- amorphous phase of In-Ga-Zn-O with 3:1:2 cation stoichiometry, H atom (of a hydroxyl; nearest O at 0.965 and 2.83 Å; its O has Zn at 2.14 Å (which has 4 O), In at 2.22 Å (6 O), Zn at 2.23 Å (5 O)) at interstitial H (charge -1; as a hydroxyl; nearest metals Ga at 2.6 Å, In at 2.7 Å, In at 2.7 Å, Zn at 2.8 Å and Zn at 2.8 Å): LAK on r²SCAN geometries (remark: such values missed their lab check, which had only other elements; a learned potential made the glass; metals trap two of the electrons, and in HSE06 such forms are almost never as stable as charge +1; includes a lasting rearrangement of the glass) C_Q(²H) 0.300 MHz, quadrupolar asymmetry 0.02
- hydroxyl-terminated monoclinic HfO2(-111) with 2.3 terminal and 2.3 bridged OH per nm², band of the Si-H stretch of SiH bonded to Hf and two O (one mode per cell) at the reacting site after the step O-H* + SiH3(NSi2H6) → O-SiH3* + disilazane, cell area 1.3 nm²: r²SCAN+rVV10 (remark: such values missed their lab check in r2SCAN+rVV10; the product may have lower forms) harmonic frequency 2196 1/cm, ν_anh (Morse estimate) 2115 1/cm, harmonic frequency with H replaced by D 1582 1/cm
- OH-terminated β-Ga2O3(010) with 5.8 terminal and 5.8 bridging hydroxyls per nm², surface O atom (bonded to H and Ga, and to Ti of the adsorbate; 0.4 Å below the adsorbate-free surface's top heavy atom; one of 2 alike) beside the adsorbed product of the step O-H* + TiCl4 → O-TiCl3* + HCl, surface coverage 0.73 nm⁻²: r²SCAN ΔSCF on r²SCAN+rVV10 geometries (remark: its lab check passed, but had no case like this; the product may have lower forms) O 1s BE (vs. E_vac of the adsorbate-free surface, one-point calibration to experiment) 537.35 eV, O 1s CLS relative to the substrate component 1.61 eV, initial-state O 1s chemical shift referenced to the substrate signal 0.96 eV, ΔBE_final(O 1s) vs. substrate peak 0.65 eV
- Pb (space group Fm-3m), (100) surface, 17.5 Å slab, relaxed in the 1×1 cell, cut between atomic planes 2.50 Å apart, for the Pb atom 2.30 Å below the outermost atom: r2SCAN outward relaxation relative to the bulk-terminated position 0.10 Å, magnitude of the lateral shift from the unrelaxed bulk position 0.00 Å, Bader charge -0.03 e, closest Pb–Pb separation 3.398 Å
- a-InGaZnO4 with 6.9 surface OH sites per nm², band of the Al-O stretch of O bonded to Al, Ga and Zn (mixed with the skeletal bend at Ga bonded to five O; one mode per cell) at the reacting site before the step O-AlMe(OiPr)* + H2O → O-Al(OH)(OiPr)* + CH4 (earlier: AlMe2(OiPr) monomer binds at O-H and loses Me as CH4), cell area 1.2 nm²: PBEsol (remark: not checked against measurements; one small patch, and a learned potential made the glass) infrared intensity per cell for polarization perpendicular to the surface 95 km/mol
- H2_ad on the RhAl(110) facet terminated by both Al and Rh in the presence of 15.8 preadsorbed aluminum atoms per nm², surface cell area 1.01 nm²: rev-vdW-DF2 internal H-H bond length of the adsorbate 0.75 Å
- N vacancy close to the Si3N4/Al0.25Ga0.75N interface for the two polar orientations of Al0.25Ga0.75N, interface 1, a-Si3N4 on the metal face of Al0.25Ga0.75N(0001), 5.5 Å into the Si3N4, site coordinated by 3 Si: r2SCAN (remark: one site in one model; the defect moves or rebonds away from this site; the same calculation in HSE06 missed its lab check) thermodynamic charge-state transition energy (+1/-1) from the valence band top of Al0.25Ga0.75N 1.99 eV
- shorted capacitor of polar (Pca21) Hf0.5Zr0.5O2 (001) on Ti-ended TiN(111) and under Nb-ended NbN(111), 8 cation planes thick, ordered alloy, rock-salt TiN and rock-salt NbN strained to fit the film, abrupt single-domain model, polarization counted from cubic fluorite, polarized toward the top interface, planes counted from the interface that the polarization points away from: r²SCAN+rVV10 (remark: not checked against measurements; an electrode reconstructed) layer-projected DOS at the Fermi energy, cation layer 1 0.21 per eV per cation, layer-projected DOS at the Fermi energy, cation layer 2 0.013 per eV per cation, layer-projected DOS at the Fermi energy, cation layer 3 0.0020 per eV per cation, layer-projected DOS at the Fermi energy, cation layer 4 0.00044 per eV per cation, layer-projected DOS at the Fermi energy, cation layer 5 0.0018 per eV per cation, layer-projected DOS at the Fermi energy, cation layer 6 0.019 per eV per cation
- initially adsorbate-free Ru(0001) slab with Cl added at an areal density of 1.3 nm⁻², recoil ejection of RuCl from the surface, kick along the outward normal to the group fragment of 1 Ru and 1 Cl as a whole with ligands that it shared with its neighbours, which has 9 Ru-Ru and 2 Cl-Ru bonds to the surface and whose Ru lies 1.95 Å below the highest atom, 0.76 nm² cell at 0 K, one trajectory after a recoil of 8.844 eV: r²SCAN molecular dynamics rise of the fragment of 1 Ru and 1 Cl (at 15.64 fs) 0.54 Å, rise of the fragment of 1 Ru and 1 Cl (at 32.31 fs) 1.06 Å, rise of the fragment of 1 Ru and 1 Cl (at 50.37 fs) 1.56 Å, rise of the fragment of 1 Ru and 1 Cl (at 71.49 fs) 2.07 Å, rise of the fragment of 1 Ru and 1 Cl (at 94.24 fs) 2.52 Å, rise of the fragment of 1 Ru and 1 Cl (at 124.44 fs) 3.00 Å
- cluster of 2 Re atoms on the bare GaN(10-10) surface, lowest-lying isomer found, unreacted with the support: HSE06+D3(BJ)//r²SCAN+rVV10 (remark: the same calculation in r2SCAN+rVV10 missed its lab check; rests on an intact structure that is metastable against reacting with the surface) binding energy per atom relative to isolated adatoms (positive = bound) 1.26 eV, single-atom removal energy, referenced to an isolated adatom on the surface 2.52 eV, Eb = (E_slab + n E_atom − E_cluster/slab)/n 4.12 eV
- stepped Si(001)-(2×1) with rebonded SB steps, H-terminated except at the reaction site, reaction CH3* + H* → CH4(g) (recombinative desorption) at two neighbouring rebonded atoms at a step's foot (Si-CH3 and Ge-H), 4.73 nm² surface cell: rev-vdW-DF2//r²SCAN+rVV10 (remark: r2SCAN+rVV10 missed its lab check on barriers; a state with two lone dangling bonds may have a lower, spin-polarized form) forward activation energy 2.49 eV, backward barrier from the adsorbed products 0.93 eV
- Ir(111) with no preadsorbed species, band of the antisymmetric C-H stretch of CH3 bonded to Pt (6 modes per cell) at the reacting site after the step Pt(MeCp)Me3 → C9H15Pt* + H* (Pt(MeCp)Me3 dissociates at a C-H bond of the ring's methyl), cell area 1.0 nm²: r²SCAN+rVV10 (remark: such values missed their lab check in r2SCAN+rVV10; the product may have lower forms) intensity-weighted centroid of the harmonic frequencies 3124 1/cm, ν_anh (Morse estimate) 2994 1/cm, harmonic frequency with H replaced by D 2317 1/cm
- a Si vacancy near the interface of HfO2/SiO2 on Si(110), 0.6 Å into the Si from interface 4, the lower (110) face of Si against SiO2, at a site bonded to 1 O + 3 Si: HSE06 (remark: one site in one model) spin-only total magnetic moment of the supercell, charge state -1 1 Bohr magnetons, closest O···Si approach across the vacancy at charge state -1 1.70 Å, largest atomic Hirshfeld spin population, on Si, charge state -1 0.46 Bohr magnetons
- monoclinic ZrO2 (space group P2_1/c, #14), Al–Sc complex (Al_Zr–Sc_Zr), charge -1, spin 1/2, about C1 symmetry, nucleus: Sc with 7 O at 2.06 to 2.37 Å, part of the defect, 2.37 Å from the atom with the most spin: PBEsol on HSE06 geometries (remark: transition-metal guests' couplings missed their lab check; this charge is never the stable one) Fermi contact hyperfine coupling of ⁴⁵Sc -7.63 MHz, axial anisotropic part b of the scandium-45 hyperfine tensor (A∥ = a + 2b) 0.32 MHz
- zinc-blende InP (space group F-43m), Si on P's site, charge 0, spin 1/2, about Cs symmetry, nucleus: In with 4 P at 2.56 to 2.57 Å, 6.47 Å from the atom with the most spin, mean of 2 alike: HSE06 (remark: sensitive to the k-mesh; the isotropic part lacks core polarization) smallest-magnitude principal value of the ¹¹⁵In hyperfine tensor -11.4 MHz, principal ¹¹⁵In hyperfine coupling constant of intermediate magnitude -33.2 MHz, ¹¹⁵In HFC tensor principal value of greatest magnitude -33.8 MHz
- gas-phase ion-pair formation e⁻ + Co(NH2)(chd) → Co(NH2)⁻ + chd⁺ + e⁻, chd: 1,3-cyclohexadiene: CCSD(T)//ωB97X-D3(BJ) (remark: not checked against measurements; a ground state's spin is unsure; spin-contaminated) thermodynamic energy threshold E_thr at 0 K 9.38 eV